DFT results

When a two-dimensional structure of RhAsI (space group P3m1) (thickness 1 layer) is calculated with LDA, the density of states within about 0.2 eV of the Fermi level is 0.708 states/eV per atom.
When NiIrGe (space group P4/nmm) is calculated with PBEsol, the formation energy is -0.18 eV/atom.